Relaxed structures from a DFT study of Pt on Si's site next to Se on Si's site in Si (Fd-3m)

They can include metastable forms, forms that only their symmetry keeps from distorting, and reference structures, such as a clean host or a free molecule. Many lattices were held, and may come from another functional. Learned potentials proposed many of the starting structures, and made any amorphous part.

A supercell with the defect (1 Pt, 1 Se and 214 Si atoms), relaxed in HSE06:
216
Lattice="16.3327 0 0 0 0 16.3327 0 -16.3327 0" pbc="T T T"
Si 11.587 -15.632 0.618
Pt 8.954 -2.012 0.649
Si 6.101 -15.663 0.656
Si 0.679 -15.648 0.678
Si 3.402 -12.93 0.674
Si 8.842 -12.946 0.669
Si 14.308 -12.911 0.673
Si 0.691 -10.209 0.679
Si 6.128 -10.211 0.681
Si 11.565 -10.216 0.678
Si 3.396 -7.493 0.685
Si 8.846 -7.491 0.689
Si 14.313 -7.51 0.677
Si 0.684 -4.769 0.681
Si 11.676 -4.848 0.663
Si 6.086 -4.743 0.674
Si 3.393 -2.039 0.678
Si 14.311 -2.042 0.681
Si 7.414 -0.834 1.878
Si 4.759 -14.297 2.029
Si 10.208 -14.326 2.01
Si 15.645 -14.292 2.036
Si 2.046 -11.572 2.04
Si 7.488 -11.581 2.034
Si 12.924 -11.581 2.038
Si 10.205 -8.859 2.043
Si 15.66 -8.868 2.049
Si 4.771 -8.845 2.041
Si 2.033 -6.138 2.046
Si 7.475 -6.11 2.014
Si 15.665 -3.405 2.044
Si 2.037 -0.679 2.04
Si 12.922 -0.675 1.994
Si 12.98 -6.173 2.082
Si 4.724 -3.417 2.056
Se 10.303 -3.513 2.152
Si 8.816 -15.761 3.269
Si 3.403 -15.656 3.399
Si 14.281 -15.664 3.399
Si 6.129 -12.95 3.39
Si 11.552 -12.953 3.385
Si 0.681 -12.937 3.4
Si 3.414 -10.216 3.403
Si 8.843 -10.22 3.403
Si 14.287 -10.224 3.402
Si 0.683 -7.503 3.409
Si 6.133 -7.478 3.408
Si 11.573 -7.516 3.413
Si 3.377 -4.775 3.413
Si 14.326 -4.777 3.416
Si 0.684 -2.042 3.407
Si 6.088 -2.036 3.379
Si 8.823 -4.866 3.504
Si 11.676 -2.024 3.487
Si 7.497 -14.355 4.701
Si 7.475 -3.375 4.749
Si 10.173 -0.696 4.73
Si 2.043 -14.295 4.761
Si 12.923 -14.296 4.752
Si 4.774 -11.584 4.76
Si 10.207 -11.585 4.756
Si 15.654 -11.577 4.763
Si 2.051 -8.858 4.767
Si 7.487 -8.855 4.764
Si 12.936 -8.867 4.775
Si 10.235 -6.179 4.818
Si 4.76 -6.126 4.764
Si 15.669 -6.144 4.782
Si 2.033 -3.408 4.776
Si 12.98 -3.443 4.812
Si 4.748 -0.69 4.77
Si 15.652 -0.682 4.762
Si 0.683 -15.654 6.123
Si 6.126 -15.662 6.107
Si 11.562 -15.669 6.098
Si 8.84 -12.967 6.09
Si 3.405 -12.935 6.121
Si 14.289 -12.938 6.12
Si 0.682 -10.214 6.125
Si 6.125 -10.217 6.123
Si 11.564 -10.224 6.128
Si 3.408 -7.492 6.13
Si 14.29 -7.495 6.134
Si 0.683 -4.77 6.142
Si 6.133 -4.769 6.117
Si 3.397 -2.046 6.131
Si 8.846 -2.05 6.129
Si 14.313 -2.038 6.149
Si 8.84 -7.515 6.154
Si 11.573 -4.774 6.154
Si 4.771 -14.294 7.475
Si 10.204 -14.304 7.47
Si 15.652 -14.294 7.481
Si 2.044 -11.573 7.484
Si 7.49 -11.586 7.471
Si 12.932 -11.576 7.485
Si 4.77 -8.852 7.49
Si 10.213 -8.862 7.501
Si 15.656 -8.853 7.491
Si 2.051 -6.129 7.496
Si 7.487 -6.125 7.493
Si 12.935 -6.136 7.505
Si 4.772 -3.402 7.484
Si 10.205 -3.405 7.497
Si 15.66 -3.41 7.507
Si 2.043 -0.682 7.485
Si 7.483 -0.68 7.483
Si 12.919 -0.685 7.481
Si 3.408 -15.653 8.839
Si 8.845 -15.654 8.845
Si 14.285 -15.651 8.837
Si 0.68 -12.931 8.843
Si 6.125 -12.932 8.841
Si 11.565 -12.935 8.836
Si 3.403 -10.209 8.847
Si 8.842 -10.21 8.849
Si 14.29 -10.21 8.85
Si 0.691 -2.04 8.848
Si 6.128 -2.042 8.85
Si 0.682 -7.486 8.853
Si 6.125 -7.485 8.855
Si 11.564 -7.488 8.863
Si 3.414 -4.764 8.854
Si 8.843 -4.764 8.859
Si 14.287 -4.764 8.863
Si 11.565 -2.04 8.854
Si 2.047 -14.288 10.2
Si 7.485 -14.288 10.205
Si 12.928 -14.29 10.2
Si 4.768 -11.566 10.204
Si 10.209 -11.56 10.2
Si 15.654 -11.569 10.208
Si 2.044 -8.846 10.211
Si 7.49 -8.832 10.224
Si 12.932 -8.846 10.215
Si 4.774 -6.121 10.223
Si 10.207 -6.117 10.225
Si 15.653 -6.124 10.216
Si 2.046 -3.401 10.211
Si 7.488 -3.396 10.22
Si 12.923 -3.399 10.22
Si 4.766 -0.676 10.207
Si 10.205 -0.677 10.215
Si 15.658 -0.678 10.189
Si 6.128 -15.652 11.572
Si 0.676 -15.645 11.553
Si 11.571 -15.644 11.566
Si 3.405 -12.925 11.563
Si 8.85 -12.913 11.552
Si 14.286 -12.925 11.564
Si 0.68 -10.205 11.57
Si 6.125 -10.202 11.57
Si 11.565 -10.198 11.573
Si 3.404 -7.482 11.573
Si 8.84 -7.451 11.606
Si 14.288 -7.481 11.577
Si 0.68 -4.761 11.575
Si 6.129 -4.751 11.589
Si 11.552 -4.746 11.592
Si 3.401 -2.036 11.568
Si 8.842 -2.031 11.585
Si 14.307 -2.034 11.55
Si 4.761 -14.287 12.925
Si 10.205 -14.267 12.906
Si 15.657 -14.282 12.92
Si 2.047 -11.561 12.927
Si 7.486 -11.567 12.926
Si 12.927 -11.561 12.928
Si 4.771 -8.836 12.933
Si 10.204 -8.832 12.943
Si 15.652 -8.842 12.933
Si 2.043 -6.121 12.934
Si 12.923 -6.114 12.935
Si 4.758 -3.39 12.935
Si 15.645 -3.396 12.932
Si 2.028 -0.674 12.916
Si 7.486 -0.665 12.947
Si 12.96 -0.671 12.901
Si 7.497 -6.063 12.994
Si 10.208 -3.37 12.966
Si 3.373 -15.635 14.274
Si 8.879 -15.629 14.269
Si 14.298 -15.639 14.279
Si 0.676 -12.914 14.284
Si 6.128 -12.933 14.29
Si 11.572 -12.927 14.283
Si 3.407 -10.201 14.291
Si 8.846 -10.207 14.293
Si 14.285 -10.198 14.29
Si 0.682 -7.484 14.293
Si 6.125 -7.469 14.301
Si 11.562 -7.459 14.308
Si 3.403 -4.76 14.294
Si 14.281 -4.76 14.303
Si 0.679 -2.039 14.287
Si 6.1 -2.019 14.301
Si 11.585 -1.979 14.274
Si 8.815 -4.63 14.4
Si 2.028 -14.277 15.645
Si 7.487 -14.308 15.636
Si 12.961 -14.262 15.643
Si 4.766 -11.568 15.648
Si 10.205 -11.576 15.649
Si 15.658 -11.55 15.649
Si 12.922 -3.355 15.647
Si 4.72 -0.659 15.63
Si 15.655 -0.67 15.642
Si 10.229 -0.639 15.614
Si 2.042 -8.847 15.654
Si 7.483 -8.844 15.651
Si 12.919 -8.842 15.656
Si 4.747 -6.132 15.661
Si 10.172 -6.091 15.668
Si 15.652 -6.123 15.654
Si 2.037 -3.401 15.65
Si 7.41 -3.242 15.806
